First-principles data

a-SiO2, surface OH number density = 4.1 per nm², etch step (*O)2SiF2 + HF(g) → (*O)SiF3 + *OH (HF breaking the Si-O back bond, with a neighbouring group of the surface as the proton's relay), four-coordinate silicon site, initial bond distances 1.58 and 1.58 Å to fluorine, 1.59 and 1.61 Å to oxygen, 1.45 nm² cell by r²SCAN+rVV10 (remark: not checked against measurements; one patch of a glass that a learned potential made; one site of one small amorphous model; the surface is metastable, as it has a lower form) → binding energy of the reactant on the surface before reaction (negative if bound) -0.64 eV
H-covered Si(001)-2×1, strained by +1.5% in its plane, reaction GeH4(g) + H* → GeH3* + H2(g) (exchange with a surface group; the molecule's Ge atom gives one of its own H atoms to the leaving group, and takes the surface's) at a surface Si atom, 2.44 nm² cell by r²SCAN+rVV10 (remark: not checked against measurements) → pre-reaction adsorption energy, negative when bound -0.20 eV, E_rxn (separated products vs. separated reactants) -0.30 eV, reaction energy ΔE, separated reactants → adsorbed products (before desorption) -0.32 eV, energy of desorption of the gaseous product 0.02 eV